Computed values

Calculations on Na3Ba3BiAs2 (space group #189) with r2SCAN+rVV10 yield an elastic constant (C11) of 55.3 GPa, an elastic constant (C12) of 15.4 GPa, an elastic constant (C13) of 19.5 GPa, an elastic constant (C33) of 70.1 GPa and an elastic constant (C44) of 26.7 GPa. Calculations on Sr2Ru2Ge2N (space group C2/m) with r²SCAN yield an elastic constant (C46) of 4.8 GPa. Calculations on Ag3SF (space group #146) with r²SCAN yield an elastic constant (C15) of 1.4 GPa. With r2SCAN+U, we obtain for ZnNiF4 (space group #2) an elastic constant (C45) of -8.6 GPa, an elastic constant (C46) of -3.3 GPa and an elastic constant (C56) of -0.2 GPa. With r²SCAN, we obtain for YMgTiS4 (space group #74) an elastic constant (C44) of 34.6 GPa, an elastic constant (C55) of 35.2 GPa and an elastic constant (C66) of 18.6 GPa. With r²SCAN, we obtain for Y3Mg2Sn (space group #164) an elastic constant (C11) of 111 GPa, an elastic constant (C12) of 32.6 GPa, an elastic constant (C13) of 17.5 GPa, an elastic constant (C33) of 119 GPa, an elastic constant (C44) of 26.3 GPa and an elastic constant (C14) of 18.8 GPa. Calculations on Li2AuGe (space group #216) with r²SCAN yield an elastic constant (C11) of 88.9 GPa, an elastic constant (C12) of 63.1 GPa and an elastic constant (C44) of 65.5 GPa. Calculations on BaSrNiGe (space group R3m) with r2SCAN+rVV10 yield an elastic constant (C11) of 51.8 GPa, an elastic constant (C12) of 23.0 GPa, an elastic constant (C13) of 5.7 GPa, an elastic constant (C33) of 33.7 GPa, an elastic constant (C44) of 2.5 GPa and an elastic constant (C14) of 0.9 GPa. Calculations on Y3Co2Pt (space group #123) with r²SCAN yield an elastic constant (C11) of 165 GPa, an elastic constant (C12) of 54.6 GPa, an elastic constant (C13) of 51.3 GPa, an elastic constant (C33) of 163 GPa, an elastic constant (C44) of 45.0 GPa and an elastic constant (C66) of 50.5 GPa. With r²SCAN, we obtain for ThPdAl (space group #189) an elastic constant (C11) of 151 GPa, an elastic constant (C12) of 64.9 GPa, an elastic constant (C13) of 103 GPa, an elastic constant (C33) of 180 GPa and an elastic constant (C44) of 51.6 GPa. Calculations on Rb2ThMo3O12 (space group #15) with r²SCAN yield an elastic constant (C11) of 71.6 GPa, an elastic constant (C12) of 27.7 GPa, an elastic constant (C13) of 21.8 GPa, an elastic constant (C22) of 43.2 GPa, an elastic constant (C23) of 16.8 GPa and an elastic constant (C33) of 72.0 GPa. Calculations on CsGa3(SeO3)2F6 (space group P63mc) with r²SCAN yield an elastic constant (C11) of 125 GPa, an elastic constant (C12) of 35.2 GPa, an elastic constant (C13) of 15.4 GPa, an elastic constant (C33) of 37.2 GPa and an elastic constant (C44) of 16.4 GPa.